First-principles data

Q: What does r2SCAN give for tetragonal La2Au4ZnGa3 (P-4m2)?
A: The mean net atomic charge of La from Bader analysis is 1.66 e, the mean net atomic charge of Au from Bader analysis is -1.12 e, the mean net atomic charge of Zn from Bader analysis is 0.25 e and the mean net atomic charge of Ga from Bader analysis is 0.30 e.

Task: estimate the r2SCAN result for Li2SrPbO4 (I-42m).
Answer: shortest Li–O distance 2.03 Å, shortest Pb–O distance 2.08 Å and shortest Sr–O distance 2.50 Å